DFT results

Crystal  Case  Theory  Remark  ΔG‡(25 °C, largest rise from reactants or any earlier minimum) [kJ mol⁻¹]  log10 of the per-bond transition state theory rate in s⁻¹ at 25 °C in 1 M etchant
the aqueous cleavage of the Ge-Se bond of GeH2(OH)-SeGeH3 (a cluster model of GeSe) by acid hydrolysis with H3O⁺  3 further explicit waters, etchant at 1 mol/L, associative path  LC-ωPBE-D3(BJ)/SMD//B3LYP-D4  this method missed its lab check; probably too high, as the hydronium must stay beside the bond  102.1  -5.1